Simulation summary

Experimentally, Hg2K (Imma) has a band gap of 0 eV (a metal, no gap). According to BLYP, Hg2K (space group Imma, #74) has a computed Eg of 0.00 eV.
According to PBEsol, the (110) surface of NbVO4 (space group I41md) (4.7 Å film) (remark: doubtful: the gap is so narrow that the bands may be crossed or inverted) has a computed Eg of 0.06 eV.